Simulation summary

## Fe₈VHf₃ [#160]
r²SCAN + spin-orbit coupling results
magnetic anisotropy constant: 1.20 MJ/m³
magnetic anisotropy energy: 0.14 meV per magnetic atom
magnetic anisotropy field: 3.2 T
magnetic hardness parameter: 1.29
bound on the energy product: 179 kJ/m³

## AgNi₄La [#187]
r²SCAN + spin-orbit coupling results
magnetic anisotropy constant: -0.16 MJ/m³
magnetic anisotropy energy: -0.023 meV per magnetic atom

## V₂CrTe₆ [#12]
r²SCAN + spin-orbit coupling results
magnetic anisotropy constant: 0.26 MJ/m³
magnetic anisotropy energy: 0.13 meV per magnetic atom

## CrVO₄ (chromium(III) vanadate) [#74]
r²SCAN + spin-orbit coupling results
magnetic anisotropy constant: 0.054 MJ/m³
magnetic anisotropy energy: 0.021 meV per magnetic atom

## AlMn₅V₄ [#123]
r²SCAN + spin-orbit coupling results
magnetic anisotropy constant: 0.21 MJ/m³
magnetic anisotropy energy: 0.019 meV per magnetic atom
magnetic anisotropy field: 1.3 T
magnetic hardness parameter: 1.29
bound on the energy product: 31 kJ/m³

## Co₂SbTe₃ [#6]
r²SCAN + spin-orbit coupling results
magnetic anisotropy constant: 0.34 MJ/m³
magnetic anisotropy energy: 0.14 meV per magnetic atom

## Fe₇Mn₆ [#166]
r²SCAN + spin-orbit coupling results
magnetic anisotropy constant: -1.20 MJ/m³
magnetic anisotropy energy: -0.096 meV per magnetic atom

## C₁₂H₂₄MnN₁₀O₈ [#2]
r²SCAN + spin-orbit coupling results
magnetic anisotropy constant: 0.0025 MJ/m³
magnetic anisotropy energy: 0.0079 meV per magnetic atom

## Pt₃Pd₃Ni₂ [#71]
r²SCAN + spin-orbit coupling results
magnetic anisotropy constant: 0.76 MJ/m³
magnetic anisotropy energy: 0.27 meV per magnetic atom
magnetic anisotropy field: 4.6 T
magnetic hardness parameter: 2.37
bound on the energy product: 34 kJ/m³

## Ti₃CrAg₃S₈ [#166]
r²SCAN + spin-orbit coupling results
magnetic anisotropy constant: 0.010 MJ/m³
magnetic anisotropy energy: 0.017 meV per magnetic atom

## V₂PdS₄ [#2]
r²SCAN + spin-orbit coupling results
magnetic anisotropy constant: 0.24 MJ/m³
magnetic anisotropy energy: 0.090 meV per magnetic atom

## Ba₄Sb₂N [#139]
r²SCAN + spin-orbit coupling results
magnetic anisotropy constant: 0.034 MJ/m³
magnetic anisotropy energy: 0.053 meV per magnetic atom

## IrRhCaO₆ [#163]
r²SCAN + spin-orbit coupling results
magnetic anisotropy constant: 9.41 MJ/m³
magnetic anisotropy energy: 3.4 meV per magnetic atom

## RuFe₃Zr₂ [#194]
r²SCAN + spin-orbit coupling results
magnetic anisotropy constant: -0.28 MJ/m³
magnetic anisotropy energy: -0.053 meV per magnetic atom

## Pt₃Co₃Fe₂ [#47]
r²SCAN + spin-orbit coupling results
magnetic anisotropy constant: 4.21 MJ/m³
magnetic anisotropy energy: 0.55 meV per magnetic atom
magnetic anisotropy field: 7.2 T
magnetic hardness parameter: 1.56
bound on the energy product: 433 kJ/m³

## VNi₂S₃ [#11]
r²SCAN + spin-orbit coupling results
magnetic anisotropy constant: 0.28 MJ/m³
magnetic anisotropy energy: 0.057 meV per magnetic atom

## Ti2Mn5AlB2 [P4/mbm]
r²SCAN + spin-orbit coupling results
magnetic anisotropy constant: 0.49 MJ/m³
magnetic anisotropy energy: 0.071 meV per magnetic atom
magnetic anisotropy field: 1.4 T
magnetic hardness parameter: 0.89
bound on the energy product: 155 kJ/m³

## Rh₁₂Fe₃Cr [#123]
r²SCAN + spin-orbit coupling results
magnetic anisotropy constant: 0.53 MJ/m³
magnetic anisotropy energy: 0.18 meV per magnetic atom
magnetic anisotropy field: 2.3 T
magnetic hardness parameter: 1.38
bound on the energy product: 69 kJ/m³

## PtIrRh₄Ni₂ [#123]
r²SCAN + spin-orbit coupling results
magnetic anisotropy constant: -0.33 MJ/m³
magnetic anisotropy energy: -0.11 meV per magnetic atom

## Ga₃PtTi₂ [#194]
r²SCAN + spin-orbit coupling results
magnetic anisotropy constant: 0.37 MJ/m³
magnetic anisotropy energy: 0.11 meV per magnetic atom

## AuFeSr₂O₆ [#12]
r²SCAN + spin-orbit coupling results
magnetic anisotropy constant: 0.041 MJ/m³
magnetic anisotropy energy: 0.032 meV per magnetic atom

## Mn₃Gd₂Sb₄S₁₂ [#2]
r²SCAN + spin-orbit coupling results
magnetic anisotropy constant: 0.070 MJ/m³
magnetic anisotropy energy: 0.040 meV per magnetic atom

## Sn₆Co₄Sc [#121]
r²SCAN + spin-orbit coupling results
magnetic anisotropy constant: 0.073 MJ/m³
magnetic anisotropy energy: 0.023 meV per magnetic atom

## Co2PdGe2 [P4/mbm]
r²SCAN + spin-orbit coupling results
magnetic anisotropy constant: 0.11 MJ/m³
magnetic anisotropy energy: 0.021 meV per magnetic atom